Na substituting for Sb (site 2 of 2) in hexagonal GeSb4Te7 [P-3m1] (1 in 16) was studied in r²SCAN+rVV10, where its length of lattice vector a equals 4.249 Å, its c equals 23.87 Å, its average bond length at the dopant site (6 nearest neighbors) equals 3.092 Å and its change in cell volume per atom equals -2.015 %.

Mn3Pt [Pm-3m] was studied in DFT-PBEsol, where its length of lattice vector a equals 3.592 Å, its calculated density equals 12.89 g/cm^3, its mean nearest-neighbor separation equals 2.540 Å and its shortest interatomic distance equals 2.540 Å.

La6BiSe5 [C2/m] was studied in DFT (r2SCAN), where its length of lattice vector a equals 7.592 Å, its lattice constant b equals 13.16 Å and its c equals 7.612 Å.

HfNi2Si2 [I4/mmm] was studied in DFT (r2SCAN), where its length of lattice vector a equals 3.723 Å and its c equals 9.628 Å.

Within DFT (r2SCAN), D019 trititanium aluminide is found to have a length of lattice vector a of 5.751 Å and a c of 4.633 Å. In experiments on it, a = 5.77, c = 4.62 Å (DO19).

Ru at the Ga position in GaInS<sub>3</sub> [P6<sub>1</sub>, no. 169] (1 out of 6) was studied in DFT (r2SCAN), where its length of lattice vector a equals 6.795 Å, its c equals 17.92 Å, its average bond length at the dopant site (4 nearest neighbors) equals 2.306 Å and its change in cell volume per atom equals -0.735 %.

Within DFT (r2SCAN), Cr<sub>2</sub>Ti<sub>2</sub>N<sub>3</sub> [Fmmm, no. 69] is found to have a length of lattice vector a of 5.838 Å, a lattice constant b of 5.842 Å, a c of 7.953 Å, a calculated density of 5.921 g/cm^3, a mean nearest-neighbor separation of 1.987 Å and an average bond length from Cr to its 4 closest atoms of 2.026 Å.

Nb<sub>10</sub>Ti [C2/m, no. 12] was studied in DFT (r2SCAN), where its length of lattice vector a equals 13.58 Å, its lattice constant b equals 4.664 Å, its c equals 7.203 Å, its calculated density equals 8.225 g/cm^3, its mean nearest-neighbor separation equals 2.832 Å and its β angle of the conventional unit cell equals 120.1 degrees.